- the gas-phase reaction Li(iPr-fmd) → Li + iPr-fmd, iPr-fmd: N,N'-diisopropylformamidinato: PBE0-D3(BJ) interatomic distance from lithium to the nitrogen atom of the leaving ligand in the reactant 1.886 Å, total Wiberg-Mayer bond order to the leaving ligand 0.33, q_Bader(leaving ligand) in the reactant -0.91 e, vertical bond dissociation energy, electronic energy only 375 kJ/mol